{"formula": "gadolinium titanate(110) surface", "sg": "C2/m", "case": "outermost layer O, subsurface O and Gd", "xc": "r²SCAN", "E − E_VBM of occupied surface states [eV]": 0.33, "directionally averaged tensile surface stress [N/m]": 1.4}
{"formula": "Dy2OS2", "sg": "P21/c", "case": "V(S), site 4e at 0.42 0.22 0.47, in the growth that favours it most", "xc": "r2SCAN with HSE06 band edges", "remark": "further charges may be stable", "formation energy at the VBM for charge state +2 [eV]": -2.78, "formation energy at the VBM for charge state +1 [eV]": -0.66, "formation energy at the VBM for charge state 0 [eV]": 2.09}
{"formula": "monoclinic ZrO2", "sg": "P21/c", "case": "Mg on Zr's site next to N on O's site", "xc": "r²SCAN", "remark": "the host may rearrange around N_O(+3)", "complex binding energy for Mg(Zr)^{×} + N(O)^{•••} → (Mg(Zr)–N(O))^{•••} (> 0 is attractive) [eV]": 3.39, "complex binding energy for Mg(Zr)′′ + N(O)^{•••} → (Mg(Zr)–N(O))^{•} (> 0 is attractive) [eV]": 2.51}
{"formula": "corundum aluminum(III) oxide", "case": "interstitial H (H(i)) diffusion, q=+1", "xc": "r²SCAN", "remark": "this method missed its lab check", "activation energy for 3D migration [eV]": 0.88}
{"formula": "wurtzite gallium mononitride", "sg": "P63mc", "case": "Sc(Ga)-V(Ga) pair", "xc": "HSE", "remark": "Sc_Ga–v_Ga can rearrange into a lower defect", "complex binding energy for EF at the VBM (> 0 is attractive) [eV]": -0.08, "complex binding energy for EF at midgap (> 0 is attractive) [eV]": 0.17, "complex binding energy for EF at the CBM (> 0 is attractive) [eV]": 0.24, "complex binding energy for neutral defects (> 0 is attractive) [eV]": 0.08}
{"formula": "BaPtGa(100) surface", "sg": "P213", "case": "outermost layer Pt, subsurface BaGa", "xc": "r²SCAN", "perpendicular relaxation of the outermost platinum atoms away from the slab's central plane [Å]": -0.63}
{"formula": "MgxSn1−xO (x = 0.631)", "sg": "Fm-3m", "case": "configurationally random alloy", "xc": "r²SCAN", "remark": "The cell didn't keep the structure that is given, since its atoms moved up to 1.9 Å from their sites and it was strained by 4%, so its values are those of a distorted form; The semilocal gap was 0.11 eV narrower at other k-points than at the end members' valleys, so the gap is too wide by about that", "mixing enthalpy ΔH_mix [meV atom⁻¹]": 15.0, "interaction parameter Ω [eV per shared site]": 0.128, "density [g/cm³]": 4.74, "excess volume over the linear Vegard interpolation between end members [%]": 13.8}
{"formula": "Ba2Ge2Te5", "sg": "Pna21", "case": "(100) surface, ending in Te over Ge and Te, from the bulk band edges", "xc": "HSE", "ionization potential [eV]": 5.24}